Compound	Space group	Case	Functional	Result	expt.
hexagonal columbium carbide	P6̄m2	-	MACE-MPA-0 (machine-learned potential)	G_H 81.53 GPa; isotropic Young's modulus in the Voigt–Reuss–Hill (VRH) scheme 226.4 GPa; c11 469.1 GPa; c12 271.7 GPa; c13 247.4 GPa; c33 583.6 GPa	NbC (Fm-3m): shear modulus = 182 GPa, Young's modulus = 580 GPa
L12 Pt₃Sn	Pm3̄m	+2% [111] uniaxial strain	AM05	calculated band gap 0.00 eV	-
tetragonal Ti₂IrPtNi₂Tl₂	P4̄m2	-	PET-OMat-S (machine-learned potential)	frequency of the lowest Γ-point optical mode (negative values denote imaginary frequencies) -62.99 cm⁻¹	-
Li2RaSiSe4	I-42m	-	PBEsol	average volume per atom 25.4 A^3/atom	-
monoclinic Na₂VS₂F	C2/m	under 4 GPa	PBEsol	N(E) within ~0.4 eV of E_F 0.387 states/eV per atom; maximum spin magnetic moment on a single atom 1.003 μB	-
BaFeCoO6	P312	at 1.5 GPa	r²SCAN	G_H 43.39 GPa; isotropic Young's modulus in the Voigt–Reuss–Hill (VRH) scheme 115.8 GPa; c11 209.0 GPa; c12 98.06 GPa; c13 75.57 GPa; c33 153.1 GPa	-
orthorhombic TaCo₂	Cmcm	-	r²SCAN	calculated band gap 0.00 eV	-
monoclinic ZrTiN₂	C2/m	-	MS2	N(E) within ~0.2 eV of E_F 0.397 states/eV per atom	-